Cr2C(11-20) slab (R-3m), t_film = 6.9 Å by WC => net spin moment 0.4 Bohr magnetons per atom
Co5Al3 (Cmmm) by DFT-PBEsol => net spin moment 0.5 Bohr magnetons per atom
Rh2NiSn (Fm-3m), (110) surface, 4.3 Å film by HSE12 => net spin moment 0.6 Bohr magnetons per atom
Mn2AlO6, (10-10) film, about 8 Å thick (on the ordered crystal's own axes), with Zn for the outermost Mn by EV93 => net spin moment 0.1 Bohr magnetons per atom
TiTaO4(0 1 0) slab (P2/c), t_film = 5.6 Å by hybrid DFT (HSE06) => net spin moment 0.2 Bohr magnetons per atom
TlCoCl3(10-10) slab (P6_3/mmc), t_film = 5.9 Å by PBEsol+SOC => net spin moment 0.6 Bohr magnetons per atom
M-GdTaO4(1 1 0) slab, t_film = 4.8 Å by N12 => net spin moment 1.2 Bohr magnetons per atom
HfFeRhAl, (110) film, about 9 Å thick, with Ga for the outermost Al by hybrid DFT (HSE06) => net spin moment 0.3 Bohr magnetons per atom
BaCo2Ge2(1 0 0) slab (I4/mmm), t_film = 4.0 Å by hybrid DFT (HSE06) (remark: doubtful) => net spin moment 0.4 Bohr magnetons per atom
Co2Pd2Ni3(11-20) slab (R3m), t_film = 3.9 Å by DFT-PBEsol => net spin moment 1.0 Bohr magnetons per atom
Cu4CoSi2S7 (C2) by r2SCANh (remark: not the ground state) => net spin moment 0.2 Bohr magnetons per atom
GdFeO3-type YVO3(1 0 0) slab, t_film = 8.4 Å by DFT (r2SCAN) => net spin moment 0.4 Bohr magnetons per atom
Fe2CoPt(1 0 0) slab (I-4m2), t_film = 7.2 Å by BEEF-vdW => net spin moment 2.0 Bohr magnetons per atom
CuZrF6 (C2/m) by r2SCAN+rVV10 => net spin moment 0.1 Bohr magnetons per atom
Cs2VF2Br4 (I4/mmm) by hybrid DFT (HSE06) => net spin moment 0.1 Bohr magnetons per atom
HNiOCl(0 1 0) slab (R3m), t_film = 6.5 Å by hybrid DFT (HSE06) => net spin moment 0.5 Bohr magnetons per atom
Co5Ni (P-62m) by DFT (r2SCAN) => net spin moment 1.6 Bohr magnetons per atom
CrCo2 (Cmcm), (010) surface, 12.8 Å film by DFT (r2SCAN) (remark: doubtful) => net spin moment 0.3 Bohr magnetons per atom
RuCo2Ni2Al5 (Cm), (11-20) surface, 8.1 Å film by HISS => net spin moment 0.3 Bohr magnetons per atom
Hf3VAl2C2(11-20) slab (P3m1), t_film = 7.9 Å by DFT-PBEsol => net spin moment 0.1 Bohr magnetons per atom
Pt2NiZn (I4/mmm) by WC => net spin moment 0.2 Bohr magnetons per atom
TiRuTaVO8 (Imm2) by LDA+U (remark: doubtful: the run may have ended in a false, metastable or unconverged electronic or spin state) => net spin moment 0.0 Bohr magnetons per atom
ScCr2Te4 (C2/m), (001) surface, 18.4 Å film by DFT-PBEsol => net spin moment 1.0 Bohr magnetons per atom
MnPt7Si2 (I4/mmm) by HSE12s (remark: not the ground state) => net spin moment 0.5 Bohr magnetons per atom